Compound, Symmetry, System, Theory, Remark, Result
two-atom system of uncharged S and Bi in free space, -, "lowest-energy state found, with respect to the isolated atoms", scalar-relativistic CCSD(T), "not checked against measurements; lacks spin-orbit coupling, which matters here", energy relative to the separated atoms at R = 1.6 Å 11.90 eV; energy relative to the separated atoms at R = 1.8 Å 2.458 eV; energy relative to the separated atoms at R = 2 Å -1.537 eV
short-circuited Ti/wz-Ga0.67Sc0.33N/Ti heterostructure with all layers (0001)-oriented, -, "thickness: 8 cation planes, alloy ordering: zigzag chains of the minority cation, electrodes: hcp Ti strained to the film, domain state: single", RPBE on r2SCAN+rVV10 geometries, the same calculation in r2SCAN+rVV10 missed its lab check; an electrode reconstructed; an interface reacted; includes any change in the interface's bonding, electron barrier change ΔΦn upon polarization switching (away from the electrode minus toward it) -0.55 eV
"tetragonal (P42/nmc) ZrO2 with Y on 6.25% of the cation sites, compensating vacancies on 1.56% of the O sites and uncompensated vacancies on 1.56% of the O sites", -, "stress-free, one quasi-random Zr30Y2O62 cell", r2SCAN+rVV10, this method missed its lab check, energy relative to the polar o-phase (Pca2_1) -9.7 meV per formula unit
bare amorphous InGaZnO4 substrate, -, "C atom (bonded to 3 H and Zn, and to Zn of the surface) of intact adsorbed ZnMe2, coverage 0.86 × 10¹⁴ cm⁻²", r2SCAN on r2SCAN+rVV10 geometries, "one small patch, and a learned potential made the glass; at best metastable, as a reacted form is lower", "Bader atomic charge q(C) in the electronic ground state -0.51 e; QTAIM charge of C in the presence of the core hole, including the hole's charge -1.26 e; Bader electrons gained by the adsorbate upon core-hole creation (overestimates the charge transfer) 0.28"
Mo(NH)Cl adsorbed on the Mo/N-terminated (001) surface of β-Mo2N, -, -, rev-vdW-DF2, this method missed its lab check, "E_f (vs. Mo(s), HCl(g), NH3(g), H2(g)) -1.75 eV"
NH3-induced splitting of Si(GeH3)(OH)2-GeH3 (SiGe model cluster) at its Si–Ge bond under aqueous conditions, -, "explicit solvation by 3 further H2O, 1 mol dm⁻³ etchant, by an associative mechanism", r2SCAN-D4/SMD//B3LYP-D4, this method missed its lab check; the change with temperature is unreliable; ωB97M-V's barriers for Ge and SiGe are far above those from measured etch rates, base-10 logarithm of the per-bond Eyring rate in s⁻¹ at 80 °C and an etchant concentration of 1 mol L⁻¹ 1.1
Zr2NiP2, "P63/mmc, hexagonal", at the r2SCAN equilibrium geometry, r2SCAN, -, G/A (ballistic) across (0001) 0.158 ×10¹⁵ S/m²; G/A (ballistic) across (10-10) 0.177 ×10¹⁵ S/m²; G/A (ballistic) across (11-20) 0.174 ×10¹⁵ S/m²; G/A (ballistic) across (10-11) 0.176 ×10¹⁵ S/m²
Y3Os8B6, "Fmmm, orthorhombic", r2SCAN-optimized geometry with lattice parameters a < b < c, r2SCAN, -, vF (Fermi-surface average) 2.98 ×10⁵ m/s